amorphous Si2N2O, reaction Si-N + HF → Si-F + H-N of one molecule with one Si-N bond, at one 1.73 Å bond picked for a low transition state, with the attacked Si bonded to 3 O and 1 N, and the leaving N to 3 Si at angles of 116° and 123° to the bond / PBE0-D3(BJ) on r2SCAN+rVV10 geometries (remark: barely checked against measurements; a learned potential made the glass; other bonds change too; probably about 0.2 eV too low, to judge by coupled cluster on molecules; the highest of 2 saddles; the attacked bond doesn't fully break) / transition-state energy relative to the gas-phase molecule and pristine glass: 0.20 eV / reaction barrier measured from the molecule's most stable state beside the bond: 0.37 eV